According to ωB97M(2)//PBE0-D3(BJ), the gas-phase reaction VBr4 + H2O → VBr3(OH) + HBr (remark: not checked against measurements) has a reaction enthalpy ΔHr at T = 298 K of 27.1 kJ/mol.

According to ωB97M-V//ωB97X-D3(BJ), the gas-phase ion-pair formation e⁻ + GeMe3(NH2) → GeMe3⁺ + NH2⁻ + e⁻ (remark: not checked against measurements) has a reaction threshold energy from thermochemistry at 0 K of 9.35 eV.

At the r2SCAN meta-GGA level, a Ga atom (bonded to 5 O; 3.30 Å from the defect) at interstitial H (charge -1; as H on metal; nearest metals Ga at 1.6 Å, Zn at 1.8 Å, Ga at 3.0 Å, Zn at 3.2 Å and Ga at 3.3 Å) in amorphous InGaZnO4 with a low mass density of 5.24 g cm⁻³ (remark: not checked against measurements; a learned potential made the glass; usually not the lowest form at this charge; without the cell's charged background, about 0.2 eV higher per unit of positive charge; with the core hole its sign may differ) shows an initial-state ΔBE(Ga 1s) vs. the Ga mean in the defect-free film of -0.60 eV and an initial-state contribution to the Ga 1s binding energy shift, referenced to the same atom with no defect present of -0.03 eV.

At the r2SCAN meta-GGA level, InP [No. 216] (under uniaxial compression along [110], all other stress components relaxed) shows an In-P bond length (most elongated or least shortened bond) under a compressive strain of 0% of 2.558 angstrom, an In-P bond length (most elongated or least shortened bond) under a compressive strain of 0.8% of 2.556 angstrom, an In-P bond length (most elongated or least shortened bond) under a compressive strain of 2% of 2.555 angstrom, an In-P bond length (most elongated or least shortened bond) under a compressive strain of 4% of 2.552 angstrom, an In-P bond length (most elongated or least shortened bond) under a compressive strain of 6% of 2.549 angstrom and an In-P bond length (most elongated or least shortened bond) under a compressive strain of 8% of 2.545 angstrom.